DFT results

crystal; system; method; remark; result
fluorine-functionalized amorphous HfO2 at a coverage of 6.7 F/nm²; "reaction HfCl4 → HfCl4* (between the inhibitors) at a full inhibitor layer of aniline (bound by aniline → aniline*; 3.3 per nm²), less one molecule per cell,, 1.19 nm² supercell"; rev-vdW-DF2//r²SCAN+rVV10; "not checked against measurements; one patch of a glass that a learned potential made; the slab has a lower form"; reaction energy (from the separated reactants to the adsorbed products) -1.50 eV
clean TiN(100) surface; "H2 adsorbed on a full inhibitor layer of butanal (bound by butanal → C4H7O* + ½ H2; 5.6 per nm²), 1.78 nm² supercell"; r²SCAN+rVV10; this method missed its lab check on layers' densities and losses; molecular adsorption energy (negative if bound) -0.12 eV